We ran PET-MAD-S 1.6 (machine-learned potential) on monoclinic AlCa6Ga2La3N3 (space group C2/m) and found that its volume is 23.9 Å³/atom.

When Zr_La (next to 7 Ga) in orthorhombic Ga3La4Rh (space group Pmm2) (site fraction 1/16) is calculated with DFT-r2SCAN, the substitution energy is 0.71 eV.

When the orthorhombic OSr2Te(110) surface (space group Cmcm) (12.2 Å slab) is calculated with r²SCAN+D3(BJ)-ATM, the electron affinity is 2.30 eV.

We ran DFT-PBEsol on the orthorhombic BY(100) surface (space group Cmcm) (8.8 Å slab) and found that its density of states within about 0.2 eV of the Fermi level is 0.680 states/eV per atom.

When v_Se[0] (3-fold site) in monoclinic CaCr2Se4 (space group P2/m) (simulation box of 28 atoms) is calculated with r²SCAN+rVV10, the net spin moment of the cell is 26 μB and the largest spin moment on one atom is 3.485 μB.

We ran DFT-r2SCAN on the tetragonal Cl6Cs2CuMn(100) surface (space group I4/mmm) (3.6 Å slab) and found that its mean distance to the nearest neighbour is 2.446 Å, its distance between the film's outermost nuclei is 3.216 Å and its shortest distance between two atoms is 2.081 Å.

When the orthorhombic Ag4ScY(100) surface (space group Cmmm) (7.6 Å slab) is calculated with DFT-r2SCAN, the density of states within about 0.2 eV of the Fermi level is 0.727 states/eV per atom.

We ran DFT-HSE06 on cubic CuInSn (space group F-43m) and found that its density of states within about 0.4 eV of the Fermi level is 0.312 states/eV per atom.

When hexagonal ordered Cs0.5Rb0.5YSe2 (space group P-6m2) is calculated with DFT-HSE06, the theoretical widest gap near the Fermi level is 2.789 eV and the theoretical gap between filled and empty levels is 2.789 eV.

We ran PET-OMat-S (machine-learned potential) on Au substituting for Pt (site 2 of 3) in TaRh6Pt5 (space group Cmmm) (1 in 15) and found that its substitution energy is 0.84 eV.

When the rhombohedral MgPbS2(11-20) surface (space group R-3m) (3.9 Å slab) is calculated with DFT-PBEsol, the electron affinity is 2.73 eV.

We ran DFT-PBEsol on the orthorhombic F5Rb2Ti(100) surface (space group Immm) (10.0 Å slab) and found that its electron affinity is 1.48 eV.

We ran DFT-HSE06 on the tetragonal ordered Cd0.4Hg0.4Zn0.2S(100) surface (space group I-4m2) (8.1 Å slab) and found that its mean distance to the nearest neighbour is 2.433 Å, its distance between the film's outermost nuclei is 6.670 Å and its shortest distance between two atoms is 2.296 Å.

We ran DFT-r2SCAN on tetragonal Cu5Pd2Rh (space group I4/mmm) and found that its density of states within about 0.2 eV of the Fermi level is 0.856 states/eV per atom.

When Ni_Si in eta-Fe5Si3 (site fraction 1/12) is calculated with DFT-HSE06, the substitution energy is 0.06 eV.

When the trigonal Br6GeTlY(11-20) surface (space group P312) (3.6 Å slab) is calculated with DFT-r2SCAN (remark: doubtful: the cell's symmetry or starting geometry may have kept it from a lower structure), the surface energy is 0.19 J/m2.